First-principles data

Task: estimate the r²SCAN result for monoclinic sodium hydrogen selenide in Cc.
Answer: static dielectric constant 4.6

Q: What does rVV10 give for trigonal Al2 Mg2 Se3 Te2 in P-3m1 (remark: without LO-TO splitting)?
A: The highest zone-center phonon frequency is 436 cm-1.